Relaxed structures from a DFT study of these cases:
- C on O's site with added F near the interface of amorphous HfO2 on amorphous InGaZnO4
- C on O's site near the interface of amorphous HfO2 on amorphous InGaZnO4

They can include metastable forms and reference structures, such as a clean host or a free molecule. Learned potentials proposed many of the starting structures, and made any amorphous part.

A periodic cell (CGa20Hf40In20O159Zn20, charge +4), relaxed in r2SCAN:
260
Lattice="11 0 0 0 11 0 0 0 26.3517" pbc="T T T"
O 7.8 1.077 0.068
O 6.013 8.437 0.097
In 1.692 9.35 0.221
O 4.368 5.702 0.44
O 5.163 0.099 0.451
Ga 0.838 4.367 0.706
O 3.41 8.303 0.652
In 9.488 2.195 0.853
O 10.36 5.628 0.902
Zn 5.213 2.022 0.956
O 0.211 7.993 1.125
O 7.615 9.8 1.54
O 7.191 5.506 1.611
Zn 6.987 7.57 1.562
In 4.845 9.591 1.817
In 1.893 1.083 1.901
In 9.699 9.592 1.856
O 0.753 10.328 1.872
O 0.742 2.868 1.971
O 1.826 5.392 1.988
Zn 7.237 0.611 2.089
In 3.596 6.659 2.138
O 3.663 2.21 2.19
Ga 8.975 5.55 2.269
O 8.788 7.499 2.293
O 6.532 2.454 2.395
Ga 0.646 6.811 2.489
O 9.218 3.706 2.629
Zn 6.081 4.287 2.596
O 9.211 0.944 2.655
O 5.335 7.759 2.742
O 3.244 10.499 2.824
Zn 2.957 3.846 2.858
O 2.003 7.845 3.166
O 4.547 4.973 3.466
O 5.88 10.869 3.467
Ga 1.695 9.653 3.572
Zn 4.289 1.013 3.684
Zn 8.111 2.499 3.735
O 10.466 5.965 3.659
In 0.118 3.879 3.765
O 10.312 9.332 3.934
O 1.292 0.62 4.102
O 7.699 5.92 4.38
In 10.239 0.432 4.543
In 9.092 7.644 4.478
O 2.028 3.986 4.572
In 5.781 7.024 4.621
Ga 6.843 10.3 4.9
O 7.211 8.544 5.038
O 3.709 6.812 5.11
O 10.339 2.615 5.196
O 7.016 3.083 5.228
O 8.249 0.506 5.271
O 3.845 1.77 5.421
In 3.674 4.754 5.548
O 2.154 9.457 5.468
Ga 7.369 4.779 5.775
In 2.114 0.663 6.077
Zn 5.563 2.098 6.062
Ga 3.051 8.037 6.246
O 5.725 5.506 6.276
O 9.97 7.591 6.4
O 6.08 0.043 6.466
Zn 0.445 8.843 6.548
O 0.05 10.773 6.468
Ga 10.789 3.075 6.912
O 4.744 8.504 6.93
Ga 7.897 0.975 7.043
O 8.483 4.965 7.237
O 0.222 4.793 7.361
Ga 9.926 6.121 7.431
O 1.798 7.505 7.492
O 3.336 4.447 7.591
Zn 5.648 6.919 7.618
Ga 4.934 10.171 7.594
O 1.14 1.946 7.679
O 9.294 2.201 7.704
O 6.611 2.174 7.809
O 3.249 10.882 7.791
Zn 1.845 5.641 8.096
O 8.557 10.687 8.208
In 10.547 0.466 8.355
O 7.281 7.285 8.586
In 7.882 3.585 8.734
O 0.77 9.752 8.991
Zn 2.237 2.238 9.245
Ga 4.36 4.525 9.151
O 4.593 6.45 9.237
O 10.385 6.719 9.204
In 7.734 9.151 9.183
Zn 5.562 1.512 9.279
Ga 2.544 10.123 9.336
O 5.711 10.514 9.306
O 6.225 4.489 9.64
O 4.101 2.698 9.682
Ga 0.133 8.294 9.905
O 3.705 8.855 10.015
O 2.481 5.423 10.101
O 9.296 3.944 10.167
O 10.357 1.142 10.296
In 6.422 6.478 10.393
O 2.707 0.526 10.511
Ga 3.252 7.092 10.525
O 9.475 8.983 10.533
Ga 9.806 5.647 10.586
O 6.868 1.597 10.817
O 1.472 2.879 10.916
Ga 5.138 9.61 10.924
O 6.72 8.621 11.024
O 1.491 7.87 11.07
O 8.286 6.26 11.427
In 10.481 2.922 11.522
In 9.569 10.89 11.599
Ga 1.889 4.528 11.684
O 0.053 5.141 11.821
Zn 1.402 0.426 11.912
C 6.246 1.602 11.918
In 3.982 2.011 11.854
O 4.702 6.805 11.93
O 3.617 4.037 12.183
In 8.63 8.163 12.416
O 0.347 9.959 12.544
O 4.756 9.821 12.692
Ga 1.079 8.247 12.919
O 6.917 1.415 12.976
O 10.692 1.469 13.002
Ga 4.637 5.27 12.988
Zn 7.844 5.323 13.176
O 8.573 10.113 13.176
O 2.683 1.087 13.299
O 10.428 7.413 13.331
O 6.215 4.431 13.366
O 2.023 6.557 13.376
Zn 5.609 8.197 13.436
O 1.232 3.879 13.537
O 7.307 7.306 13.745
O 9.378 4.6 14.005
Hf 0.157 5.601 14.076
Zn 3.459 10.275 14.084
Zn 10.111 10.707 14.254
Hf 1.232 2.13 14.424
O 1.977 8.819 14.545
O 4.282 5.49 14.811
Hf 7.052 1.201 14.999
O 5.198 2.28 15.193
Hf 2.985 7.019 15.198
O 4.698 8.259 15.17
Zn 8.291 7.175 15.433
O 0.567 0.219 15.478
Hf 5.833 4.226 15.498
O 8.821 0.51 15.593
O 7.609 3.028 15.59
O 10.738 2.817 15.693
O 1.475 5.676 15.794
O 2.564 2.541 15.89
O 9.977 6.184 15.903
O 5.866 10.884 15.852
O 7.217 5.623 16.033
O 3.243 10.661 15.96
Hf 9.108 4.311 16.19
Hf 4.237 1.268 16.64
O 7.657 8.557 16.598
Hf 1.431 9.673 16.597
Hf 5.733 9.044 16.768
Hf 10.217 1.203 16.886
O 2.426 7.836 17.05
O 10.793 8.344 17.075
O 5.299 4.265 17.416
Hf 1.708 3.452 17.489
O 10.811 4.362 17.548
Hf 0.539 6.491 17.483
O 5.16 7.378 17.832
O 5.658 1.462 18.049
O 8.263 4.56 17.999
O 10.326 10.583 18.014
Hf 6.636 5.947 18.223
Hf 9.015 8.866 18.181
O 0.808 1.894 18.317
O 9.135 2.038 18.314
O 3.272 2.336 18.342
O 2.2 10.318 18.26
O 2.051 5.242 18.519
O 4.981 9.892 18.503
O 7.836 10.418 18.722
O 8.036 7.218 18.997
Hf 3.474 8.477 19.031
Hf 5.077 3.192 19.206
Hf 9.745 3.87 19.301
O 10.506 6.09 19.281
O 1.539 7.785 19.588
Hf 2.411 0.799 19.718
Hf 6.174 0.25 19.809
Hf 9.458 0.512 19.758
O 5.757 5.191 19.796
O 9.869 8.794 20.037
O 6.711 2.448 20.165
O 4.397 1.246 20.371
Hf 1.327 5.79 20.396
O 8.537 4.838 20.535
O 0.372 0.19 20.576
O 0.43 4.007 20.62
O 4.159 7.546 20.617
O 2.876 9.91 20.565
O 9.568 2.311 20.776
O 3.997 3.821 20.817
Hf 9.181 6.769 20.873
O 7.964 0.262 21.059
Hf 0.676 9.118 21.051
O 2.14 1.979 21.372
O 5.871 9.905 21.427
Hf 4.595 5.684 21.646
Hf 7.452 3.519 21.71
O 0.104 7.018 21.716
O 7.777 7.844 21.802
Hf 0.277 2.282 21.905
O 2.47 5.938 22.011
Hf 4.021 2.332 22.332
O 6.458 5.182 22.312
Hf 4.084 9.217 22.269
Hf 7.798 9.776 22.434
O 1.992 8.694 22.572
O 9.992 9.559 22.551
O 3.932 0.211 22.824
O 6.065 2.418 22.849
O 8.936 5.721 22.845
O 5.005 7.399 23.065
O 4.085 4.296 23.228
O 8.622 2.936 23.251
O 0.515 0.849 23.442
O 0.353 3.452 23.502
Hf 7.212 6.723 23.528
Hf 1.473 6.972 23.487
O 8.458 0.103 24.044
O 7.202 8.746 24.123
O 3.18 2.108 24.272
Hf 9.634 4.452 24.334
Hf 10.339 10.424 24.378
O 6.066 0.294 24.529
O 3.89 9.273 24.487
Hf 7.214 2.019 24.578
O 0.044 6.035 24.614
O 2.904 6.368 24.723
Hf 4.071 0.249 24.854
O 5.841 5.866 24.857
O 0.564 8.636 24.88
Hf 1.15 2.074 25.005
Hf 3.974 4.362 25.2
O 8.446 6.327 25.261
Hf 4.546 7.447 25.298
O 8.209 3.595 25.623
O 5.518 3.032 25.674
Hf 7.234 10.052 25.791
O 10.742 0.809 25.921
O 10.708 3.371 25.904
Hf 10.114 7.282 25.894
O 9.26 9.253 25.915
O 2.227 3.698 26.006
O 2.34 0.414 26.11
Zn 6.941 4.959 26.149

A periodic cell (CGa20Hf40In20O159Zn20, charge -1, net moment 1 μB), relaxed in r2SCAN:
260
Lattice="11 0 0 0 11 0 0 0 26.3517" pbc="T T T"
O 7.894 1.106 0.069
O 6.052 8.427 0.087
In 1.72 9.34 0.228
O 4.364 5.737 0.433
O 5.199 0.108 0.475
Ga 0.837 4.347 0.705
O 3.439 8.304 0.668
In 9.607 2.112 0.937
O 10.355 5.602 0.877
Zn 5.241 2.036 1.004
O 0.204 7.973 1.121
O 7.622 9.801 1.527
O 7.198 5.455 1.62
Zn 6.985 7.528 1.568
In 4.856 9.594 1.835
In 1.905 1.051 1.932
In 9.698 9.572 1.87
O 0.762 10.304 1.855
O 0.706 2.826 1.962
O 1.829 5.369 1.97
Zn 7.282 0.622 2.09
O 3.665 2.177 2.215
Ga 8.988 5.514 2.244
In 3.627 6.634 2.194
O 8.778 7.466 2.31
O 6.586 2.434 2.439
Ga 0.649 6.78 2.474
O 9.274 0.817 2.646
O 9.195 3.658 2.671
Zn 6.15 4.265 2.739
O 5.366 7.76 2.771
Zn 2.959 3.818 2.869
O 3.226 10.469 2.858
O 1.994 7.83 3.123
O 4.527 4.917 3.44
O 5.861 10.872 3.424
O 10.459 5.932 3.635
Ga 1.637 9.623 3.585
Zn 4.265 0.984 3.753
In 0.094 3.839 3.799
Zn 8.092 2.483 3.91
O 10.341 9.285 3.926
O 1.238 0.614 4.104
O 7.657 5.945 4.478
In 9.114 7.604 4.516
In 10.201 0.369 4.607
O 2.002 3.995 4.553
In 5.78 7.161 4.739
Ga 6.827 10.37 4.88
O 3.672 6.81 4.973
O 7.276 8.633 4.996
O 8.18 0.646 5.238
O 10.217 2.604 5.201
O 6.829 3.148 5.267
O 2.078 9.42 5.443
O 3.764 1.735 5.454
In 3.66 4.774 5.549
Ga 7.267 4.804 5.872
In 2.035 0.606 6.107
Ga 3.019 8.008 6.16
Zn 5.415 2.135 6.263
O 5.645 5.595 6.312
O 5.994 0.085 6.395
O 9.935 7.521 6.455
O 10.97 10.736 6.511
O 4.767 8.467 6.77
Zn 0.405 8.801 6.768
Ga 10.674 3.017 6.946
Ga 7.779 0.946 7.097
O 0.091 4.752 7.355
O 8.347 4.929 7.369
O 1.827 7.424 7.418
Ga 4.881 10.142 7.542
O 1.026 1.895 7.635
O 3.249 4.447 7.561
Ga 9.799 6.092 7.552
Zn 5.573 6.94 7.741
O 3.135 10.697 7.726
O 9.206 2.155 7.766
O 6.524 2.14 7.938
Zn 1.728 5.592 8.076
O 8.481 10.536 8.053
In 10.414 0.359 8.477
O 7.209 7.24 8.702
In 7.857 3.522 8.877
O 0.628 9.522 8.85
O 5.712 10.427 9.14
Zn 2.129 2.143 9.164
Ga 4.124 4.456 9.251
O 4.589 6.288 9.279
O 10.326 6.609 9.297
In 7.586 9.163 9.293
Ga 2.412 9.933 9.286
O 4.036 2.602 9.513
Zn 5.768 1.403 9.696
O 3.706 8.795 9.931
O 6.221 4.323 10.108
O 2.392 5.346 10.074
Ga 10.951 8.27 10.05
O 2.286 0.397 10.345
O 10.052 0.928 10.425
O 9.124 3.89 10.472
Ga 3.176 7.073 10.543
In 6.368 6.512 10.575
O 9.32 8.914 10.56
Ga 9.655 5.645 10.741
O 1.448 2.683 10.942
In 8.087 0.704 11.147
O 1.443 7.86 11.057
O 6.523 8.642 11.104
Ga 4.967 9.729 11.085
Zn 0.672 0.646 11.528
In 3.507 1.867 11.605
Ga 1.705 4.358 11.635
O 8.215 6.337 11.635
C 5.414 0.611 11.78
Zn 6.648 3.421 11.799
O 0.007 5.162 11.888
O 4.559 6.715 11.868
O 3.517 3.969 12.109
In 9.822 3.209 12.425
In 8.598 8.443 12.503
O 0.384 9.975 12.538
O 7.901 2.258 12.691
O 4.107 9.288 12.733
Ga 1.094 8.338 12.947
O 8.284 10.553 12.892
O 5.793 0.627 13.011
Ga 4.397 5.272 12.963
O 10.791 1.584 13.185
O 6.142 4.601 13.244
O 2.678 1.043 13.344
O 10.422 7.479 13.32
O 2.037 6.701 13.452
Zn 5.498 8.246 13.475
O 1.218 3.923 13.595
Zn 7.782 5.829 13.748
O 7.226 7.665 13.817
Zn 10.153 10.745 13.773
O 9.391 4.607 13.969
Hf 0.233 5.72 14.112
Zn 3.281 10.322 14.119
Hf 7.298 0.935 14.499
Hf 1.413 2.106 14.461
O 4.219 5.533 14.787
O 1.834 8.863 14.757
O 5.609 2.314 15.153
Hf 2.977 7.174 15.292
O 4.722 8.236 15.323
O 8.884 10.876 15.305
Hf 5.674 4.275 15.433
O 0.633 0.334 15.503
O 8.379 2.379 15.586
O 7.352 5.245 15.698
O 1.635 5.685 15.826
O 6.082 10.865 15.773
O 2.835 2.609 15.876
O 0.037 2.802 15.911
O 10.185 6.01 15.889
O 3.334 10.738 16.035
Hf 9.183 4.243 16.171
Hf 9.915 1.14 16.466
Hf 4.499 1.274 16.541
Hf 1.288 9.774 16.689
Hf 5.837 9.065 16.782
O 7.504 8.052 16.919
O 10.789 8.274 17.113
O 2.392 7.88 17.156
O 5.389 4.351 17.377
Hf 0.573 6.426 17.423
Hf 1.737 3.359 17.485
O 10.876 4.357 17.639
O 10.44 10.623 17.773
O 5.082 7.438 17.922
O 8.303 4.616 17.954
O 5.838 1.509 18.058
Hf 6.735 6.121 18.136
Hf 9.03 8.771 18.117
O 9.311 2.002 18.224
O 3.456 2.305 18.28
O 2.227 10.308 18.341
O 5.077 9.961 18.522
O 7.93 10.412 18.536
O 2.098 5.158 18.551
O 1.008 2.025 18.711
Hf 3.524 8.533 19.003
Hf 5.205 3.25 19.159
O 8.117 7.2 19.187
Hf 9.807 3.788 19.272
O 10.582 6.155 19.306
Hf 9.665 0.451 19.584
Hf 6.3 0.282 19.736
Hf 2.544 0.871 19.687
O 5.838 5.331 19.718
O 1.657 7.8 19.701
O 9.971 8.962 19.953
O 6.832 2.544 20.176
O 4.55 1.302 20.389
Hf 1.371 5.783 20.361
O 8.632 4.8 20.527
O 0.494 0.19 20.601
O 2.98 9.956 20.614
O 9.691 2.215 20.699
O 0.398 4.065 20.737
O 4.254 7.632 20.654
O 4.145 3.861 20.791
O 8.111 0.188 20.892
Hf 9.25 6.709 20.891
Hf 0.777 9.148 21.031
O 2.255 2.016 21.401
O 5.979 9.951 21.441
Hf 4.664 5.755 21.578
Hf 7.526 3.588 21.734
O 0.143 7.044 21.747
O 7.901 7.85 21.85
Hf 0.354 2.256 21.853
O 2.539 5.958 21.976
Hf 4.171 9.253 22.246
Hf 4.116 2.361 22.319
O 6.497 5.241 22.287
Hf 7.897 9.802 22.368
O 2.067 8.712 22.601
O 10.066 9.566 22.561
O 4.029 0.253 22.843
O 6.164 2.459 22.891
O 8.934 5.649 22.857
O 5.075 7.425 23.084
O 8.764 2.874 23.182
O 4.139 4.311 23.212
O 0.594 0.829 23.444
Hf 1.517 6.983 23.438
O 0.422 3.411 23.513
Hf 7.237 6.762 23.557
O 8.516 0.149 24.003
O 7.247 8.808 24.099
O 3.256 2.142 24.3
Hf 9.703 4.421 24.295
Hf 10.396 10.423 24.363
Hf 7.356 1.995 24.538
O 3.949 9.296 24.507
O 6.122 0.341 24.577
O 0.08 6.035 24.591
O 2.934 6.367 24.699
Hf 4.126 0.268 24.87
O 5.865 5.876 24.867
O 0.602 8.643 24.881
Hf 1.198 2.069 24.994
Hf 3.982 4.368 25.178
O 8.458 6.43 25.256
Hf 4.562 7.447 25.309
O 8.194 3.667 25.479
O 5.541 3.109 25.766
Hf 7.266 10.049 25.789
O 10.813 0.79 25.919
O 10.704 3.333 25.911
Hf 10.142 7.285 25.864
O 9.296 9.277 25.904
O 2.23 3.71 26.001
O 2.391 0.409 26.119
Zn 6.843 4.851 26.183

A periodic cell (CGa20Hf40In20O159Zn20, charge -1, net moment 1 μB), relaxed in r2SCAN:
260
Lattice="11 0 0 0 11 0 0 0 26.3517" pbc="T T T"
O 7.858 1.06 0.057
O 6.04 8.413 0.113
In 1.711 9.334 0.242
O 4.368 5.725 0.437
O 5.165 0.106 0.464
Ga 0.859 4.363 0.719
O 3.427 8.285 0.671
In 9.507 2.19 0.889
O 10.361 5.618 0.892
Zn 5.22 2.045 1.001
O 0.2 7.985 1.126
O 7.609 9.805 1.54
Zn 6.971 7.525 1.605
O 7.17 5.451 1.706
In 4.831 9.594 1.824
In 1.863 1.07 1.913
In 9.683 9.599 1.865
O 0.73 10.324 1.851
O 0.749 2.878 1.994
O 1.836 5.404 1.973
Zn 7.252 0.625 2.071
O 3.646 2.175 2.2
In 3.633 6.63 2.207
O 6.623 2.458 2.333
Ga 8.985 5.544 2.252
O 8.781 7.492 2.307
Ga 0.647 6.799 2.482
O 9.248 0.887 2.649
O 9.218 3.692 2.656
O 5.352 7.781 2.789
O 3.184 10.469 2.829
Zn 2.939 3.804 2.885
Zn 6.187 4.234 2.942
O 1.974 7.862 3.14
O 5.827 10.899 3.406
O 4.486 4.926 3.458
O 10.453 5.962 3.647
Ga 1.6 9.651 3.597
Zn 4.194 0.953 3.729
Zn 8.138 2.47 3.845
In 0.09 3.871 3.81
O 10.328 9.338 3.931
O 1.217 0.653 4.111
O 7.664 6.039 4.524
In 9.121 7.65 4.525
In 10.187 0.416 4.625
O 1.989 4.041 4.567
In 5.786 7.242 4.766
Ga 6.817 10.431 4.859
O 6.745 3.339 4.979
O 3.668 6.891 4.969
O 7.29 8.707 4.979
O 8.154 0.735 5.224
O 10.2 2.658 5.218
O 3.719 1.754 5.404
In 3.629 4.87 5.539
O 2.063 9.491 5.453
Ga 7.263 4.855 5.885
Zn 5.418 2.207 6.043
In 1.999 0.664 6.139
Ga 2.998 8.075 6.162
O 5.963 0.138 6.343
O 5.636 5.651 6.301
O 9.925 7.578 6.466
O 10.943 10.795 6.541
O 4.759 8.544 6.726
Zn 0.384 8.867 6.813
Ga 10.622 3.09 6.976
Ga 7.749 1.035 7.094
O 8.37 4.92 7.35
O 0.098 4.817 7.353
O 1.806 7.502 7.421
O 3.252 4.544 7.539
Ga 4.879 10.203 7.519
Ga 9.781 6.136 7.552
O 0.981 1.96 7.665
O 6.479 2.328 7.65
Zn 5.55 7.007 7.715
O 3.137 10.77 7.749
O 9.184 2.196 7.785
Zn 1.724 5.669 8.116
O 8.453 10.619 8.051
In 10.362 0.457 8.528
O 7.21 7.312 8.626
O 0.624 9.638 8.902
In 7.77 3.57 8.965
O 5.759 10.546 9.08
Ga 4.186 4.584 9.191
O 4.438 6.557 9.204
Zn 5.524 1.536 9.329
Zn 1.981 2.323 9.257
O 10.341 6.707 9.273
In 7.579 9.21 9.252
Ga 2.416 10.068 9.333
O 3.91 2.685 9.519
O 6.034 4.594 9.721
O 2.424 5.379 10.076
Ga 10.935 8.359 10.071
O 3.695 9.003 10.082
O 7.155 2.066 10.267
O 2.19 0.548 10.37
O 9.265 3.962 10.369
O 9.943 0.878 10.53
In 6.335 6.572 10.488
Ga 3.182 7.184 10.525
O 9.283 8.964 10.595
Ga 9.724 5.688 10.712
O 1.067 2.8 10.924
O 1.439 7.901 11.049
O 6.524 8.725 11.063
Ga 5.024 9.9 11.205
In 8.053 0.531 11.384
O 8.206 6.329 11.521
Zn 0.622 0.61 11.574
In 3.577 1.743 11.617
Ga 1.695 4.383 11.587
C 5.533 0.75 11.773
O 4.566 6.676 11.846
O 0.071 5.302 11.883
Zn 6.352 2.656 12.117
O 3.454 3.846 12.072
In 9.907 3.089 12.218
In 8.571 8.324 12.537
O 0.376 9.938 12.564
Ga 4.453 5.136 12.824
O 4.244 9.333 12.821
O 8.066 2.048 12.948
Ga 1.081 8.302 12.959
O 6.123 4.327 13.084
O 8.243 10.371 13.105
O 10.829 1.529 13.237
O 2.688 0.979 13.346
O 10.405 7.472 13.346
O 2.028 6.689 13.446
Zn 7.763 5.56 13.506
Zn 5.493 8.095 13.478
O 1.243 3.908 13.559
O 7.18 7.398 13.734
O 9.451 4.487 13.867
Zn 10.227 10.681 13.877
Hf 0.226 5.668 14.056
Zn 3.291 10.279 14.169
Hf 1.455 2.117 14.426
Hf 7.504 0.891 14.665
O 4.261 5.479 14.651
O 1.864 8.825 14.769
O 5.71 2.218 15.095
Hf 2.985 7.085 15.264
O 4.729 8.133 15.334
Hf 5.651 4.196 15.382
O 7.368 5.071 15.517
O 9.048 10.838 15.456
O 0.744 0.303 15.568
O 8.497 2.297 15.746
O 2.937 2.598 15.836
O 1.663 5.598 15.827
O 10.203 5.973 15.844
O 6.141 10.792 15.753
O 0.161 2.792 15.921
Hf 9.18 4.237 16.118
O 3.436 10.658 16.082
Hf 4.541 1.239 16.52
Hf 10.087 1.145 16.594
Hf 1.306 9.693 16.709
Hf 5.804 9.027 16.774
O 7.493 8.052 16.925
O 2.389 7.81 17.148
O 10.782 8.234 17.117
O 5.415 4.306 17.337
Hf 1.769 3.343 17.437
Hf 0.571 6.373 17.4
O 10.87 4.322 17.635
O 8.298 4.647 17.896
O 5.068 7.395 17.943
O 10.468 10.575 17.869
O 5.848 1.464 18.049
Hf 9.03 8.762 18.129
Hf 6.716 6.109 18.179
O 9.338 1.983 18.308
O 3.471 2.283 18.265
O 2.252 10.242 18.348
O 2.095 5.133 18.544
O 1.03 1.935 18.588
O 5.096 9.909 18.55
O 7.949 10.402 18.592
Hf 3.523 8.49 19.015
Hf 5.204 3.214 19.146
O 8.093 7.198 19.199
Hf 9.79 3.807 19.275
O 10.574 6.119 19.301
Hf 9.63 0.443 19.646
Hf 2.538 0.839 19.662
O 5.817 5.3 19.722
O 1.654 7.774 19.71
Hf 6.286 0.239 19.753
O 9.961 8.869 19.991
O 6.829 2.52 20.165
O 4.542 1.269 20.375
Hf 1.368 5.761 20.351
O 8.596 4.807 20.513
O 0.474 0.175 20.608
O 2.965 9.929 20.625
O 0.406 4.024 20.695
O 4.244 7.598 20.674
O 9.647 2.235 20.775
O 4.145 3.827 20.785
O 8.082 0.179 20.946
Hf 9.25 6.72 20.892
Hf 0.774 9.123 21.04
O 2.245 1.994 21.367
O 5.963 9.916 21.459
Hf 4.656 5.715 21.593
Hf 7.54 3.546 21.734
O 0.147 7.014 21.754
Hf 0.355 2.249 21.862
O 7.888 7.827 21.867
O 2.528 5.918 21.978
Hf 4.105 2.33 22.309
O 6.497 5.199 22.291
Hf 4.159 9.222 22.254
Hf 7.878 9.779 22.404
O 2.057 8.682 22.611
O 10.052 9.553 22.575
O 4.005 0.227 22.838
O 6.143 2.425 22.868
O 8.942 5.629 22.855
O 5.073 7.383 23.099
O 4.134 4.288 23.21
O 8.688 2.9 23.281
O 0.585 0.823 23.449
Hf 1.514 6.949 23.439
O 0.383 3.407 23.513
Hf 7.237 6.719 23.557
O 8.492 0.115 24.02
O 7.236 8.759 24.126
O 3.235 2.124 24.288
Hf 9.667 4.434 24.355
Hf 10.38 10.425 24.374
O 3.944 9.271 24.511
O 6.098 0.311 24.563
Hf 7.278 2.006 24.582
O 0.082 6.029 24.61
O 2.942 6.34 24.698
Hf 4.1 0.248 24.865
O 5.883 5.838 24.891
O 0.59 8.642 24.893
Hf 1.178 2.075 24.997
Hf 3.985 4.358 25.175
O 8.479 6.35 25.257
Hf 4.57 7.423 25.316
O 8.22 3.611 25.636
O 5.549 3.068 25.721
Hf 7.252 10.034 25.79
O 10.768 0.825 25.918
O 10.731 3.36 25.927
Hf 10.14 7.287 25.875
O 9.28 9.263 25.916
O 2.244 3.699 26.01
O 2.358 0.399 26.112
Zn 6.835 4.841 26.263
